Computed values

trigonal Rb₄In₂SnTa₂O₁₂ [P3̄m1, trigonal] by r2SCAN -> heat of formation -2.26 eV per atom
monoclinic YHfZrO₅Cl [P2₁/c, monoclinic] by r²SCAN+rVV10 -> heat of formation -3.70 eV per atom
Zr3Sb2N2 [R-3m] by r2SCAN -> heat of formation -1.23 eV per atom
wurtzite MgSe by r2SCAN -> heat of formation -1.47 eV per atom [experiment: MgSe (phase not stated): formation enthalpy = -65.2 kcal/mol (298 K)]
rhombohedral Gd₂₅Rh₅₃ [R3, rhombohedral] by r2SCAN -> heat of formation -0.70 eV per atom
rhombohedral CdHfO₃ [R3̄, rhombohedral] by HSE06+D3 -> heat of formation -2.62 eV per atom
W8Se11S14 [P-3] by r²SCAN+rVV10 -> heat of formation -0.58 eV per atom
monoclinic Ag₂HgSiS₄ [Pc, monoclinic] by r2SCAN -> heat of formation -0.43 eV per atom
monoclinic LuZnGaO₄ [P2₁/c, monoclinic] by HSE06 -> heat of formation -2.46 eV per atom
trigonal Cs₂Ga₂O(BO₃)₂ [P3̄1c, trigonal] by r2SCAN -> heat of formation -2.29 eV per atom
rhombohedral NiCoCrNbO₆ [R3̄, rhombohedral] by r²SCAN+rVV10 -> heat of formation -2.13 eV per atom
orthorhombic SrY₃Si₄ [Imm2, orthorhombic] by r²SCAN+rVV10 -> heat of formation -0.77 eV per atom